Computed values

Compound, System, Functional, Shortest bond from adsorbate Rh to surface Rh [Å], Shortest bond from adsorbate Cl to surface Rh [Å], Rh-Cl bond length within the adsorbate [Å]
RhCl on Rh(111) with 4.0 preadsorbed I atoms per nm², slab area 1.01 × 10⁻¹⁴ cm² per cell, rev-vdW-DF2, 2.56, 2.43, 2.36